- InGa₄As₄Sb [Cm, No. 8], neutral Vac_As defect (site 4 of 4), 30-atom simulation cell, with respect to the elemental phases: DFT-LDA E_form 3.2 eV
- SnGeSi12 [R3m], neutral Si-on-Sn antisite, 56-atom cell, from the pure elements: SCAN (remark: doubtful: it includes the strain energy of another functional's geometry) E_form -0.8 eV
- Mg₂AgGa₈ [P4/mmm, No. 123], neutral Ga_Mg defect, 33-atom simulation cell, with respect to the elemental phases: SevenNet-l3i5 (machine-learned potential) E_form 0.4 eV
- Hf₅MoSi₄ [P4/m, No. 83], neutral Moᵢ defect, 30-atom simulation cell, with respect to the elemental phases: r²SCAN+SOC (remark: doubtful: it includes the strain energy of another functional's geometry) E_form 4.5 eV
- Cd2Zn5S6Se [R3m], neutral Se-on-Zn antisite (site 1 of 5), 42-atom cell, from the pure elements: HSE06 hybrid DFT E_form 3.9 eV
- Ti₁₁Sb₅ [C2, No. 5], neutral Nᵢ defect, 32-atom supercell, Sb-rich conditions: r2SCAN meta-GGA E_form -2.2 eV
- In2Ga3Sb5 [I-4m2], neutral Ga vacancy (site 2 of 2), 30-atom cell, from the pure elements: SG4 (remark: doubtful: it includes the strain energy of another functional's geometry) E_form 2.3 eV
- RuPtNiAl3 [P4mm], neutral Pt vacancy, 24-atom cell, from the pure elements: r2SCAN meta-GGA E_form 2.1 eV
- Ta₈Pt [I4/mmm, No. 139], neutral Vac_Ta defect (14-fold site), 27-atom supercell, Ta-rich conditions: r²SCAN+SOC (remark: doubtful: it includes the strain energy of another functional's geometry) E_form 3.2 eV
- K₂P₃ [Fddd, No. 70], neutral Vac_K defect (10-fold site), 40-atom supercell, K-rich conditions: r²SCAN+D4 E_form 2.3 eV
- Ba₂SrIn [P4mm, No. 99], neutral Ba_In defect, 32-atom simulation cell, with respect to the elemental phases: r2SCAN meta-GGA E_form 1.4 eV
- Nb2VMo [F-43m], neutral V-on-Nb antisite (next to 4 Mo and 4 Nb), 32-atom cell, from the pure elements: PET-OMAD-S (machine-learned potential) E_form 0.0 eV